Simulation summary

Calculations on the In0.5625Al0.4375As0.5625P0.4375/InxAl1−xP (x = 0.875) heterojunction, coherently strained to (001)-oriented InP with HSE06 + spin-orbit coupling yield a conduction band discontinuity ΔEc (positive if higher in In0.875Al0.125P) of -0.158 eV, a valence band discontinuity ΔEv (positive if higher in In0.5625Al0.4375As0.5625P0.4375) of 0.117 eV, a calculated band gap of In0.5625Al0.4375As0.5625P0.4375 of 1.614 eV and a calculated band gap of In0.875Al0.125P of 1.573 eV.
Calculations on the In(101)/Sr-terminated SrHfO3(101) interface with r2SCAN+rVV10 yield an interfacial spacing d of 2.76 angstrom.